Computed values

| Compound | Symmetry | Case | Method | Remark | Result |
|---|---|---|---|---|---|
| hexagonal RhY2Si3 | P63/mmc | (10-10)-oriented surface, top layer a half layer of Y, then Y | DFT-r2SCAN | - | WF 3.06 eV |
| Sr2CoN2 | I4/mmm | (001) surface, ending in Sr over N | DFT-r2SCAN | - | surface formation energy 0.70 J/m2 |
| cubic Al18Ti2Mg3 | Fd-3m | (111)-oriented surface, top layer Mg, then 3 Al | DFT-r2SCAN | - | WF 4.13 eV |
| Co4Ga3Ge | P4/mmm | (001) surface, ending in half a plane of Ge over Co | DFT-r2SCAN | - | WF 4.58 eV |
| Ni0.75Cu2.25Pt | Pm-3m | random-alloy phase | DFT-r2SCAN | - | mean nearest-neighbour Ni–Ni distance 2.54 Å; average nickel–copper nearest-neighbour (NN) separation 2.60 Å; average nickel–platinum nearest-neighbour (NN) separation 2.59 Å; mean nearest-neighbour Cu–Cu distance 2.60 Å; average copper–platinum nearest-neighbour (NN) separation 2.60 Å |
| MgMo0.25Cr0.75O4 | C2/m | random-alloy phase | DFT-HSE06 | - | calculated band gap in the presence of spin-orbit coupling 3.85 eV; calculated band gap bowing parameter 1.55 eV |
| tetragonal zinc dibromide | I41/acd | selenium substitutional on bromine, site 32g at 0.01 -0.0 0.88 | r2SCAN+rVV10 with HSE06 band edges | - | photoluminescence linewidth at 300 K for recombination of a valence-band hole with the defect in charge state -1 0.37 eV |
| monoclinic InTeO3F | P21/c | neutral missing tellurium atom, Te-rich | r2SCAN+rVV10 | - | Δμ_tot 0.0 μ_B |
| wurtzite magnesium selenide | P63mc | (11-20)-oriented surface, top layer MgSe, then MgSe, from the bulk band edges | DFT-HSE06 | - | ionisation energy 6.86 eV |
| 4H-silicon carbide | P63mc | chlorine substitutional on carbon next to a missing carbon atom | DFT-r2SCAN | Cl_C–v_C(+4) may not be converged | E(4+/3+) - E_VBM -0.30 eV |
| C10H16N2O7 | P1 | N vacancy, site 1a at 0.05 0.52 0.8 | r2SCAN+rVV10 with HSE06 band edges | - | E(1+/0) - E_VBM 0.65 eV; E_CBM - E(1+/0) 3.49 eV; E(0/1−) - E_VBM 2.74 eV; E_CBM - E(0/1−) 1.40 eV |
| orthorhombic HfScGe2 | Amm2 | (111)-oriented surface, top layer Ge, then Sc | DFT-r2SCAN | - | WF 4.14 eV |
| orthorhombic VNiTe5 | Cmcm | - | r2SCAN+rVV10 | - | bulk interlayer spacing 6.49 Å; shortest interlayer contact 3.84 Å |
| CaV4O6 | Cmcm | (130) surface, ending in half a plane of CaO over O | DFT-r2SCAN | - | outward displacement of the outermost O atoms relative to the slab centre 0.00 Å; outward displacement of the outermost Ca atoms relative to the slab centre -0.09 Å |
| MnFe3O5 | Cmcm | (132) surface, ending in O (out of FeO) over Fe (out of FeO) and O | r2SCAN+U | - | surface formation energy 1.06 J/m2 |
| cubic Sc2MnO4 | Fd-3m | (110)-oriented surface, top layer a half layer of O, then a half layer of Sc, a half layer of O and MnScO2, from the bulk band edges | DFT-HSE06 | - | conduction band minimum below the vacuum level 1.72 eV |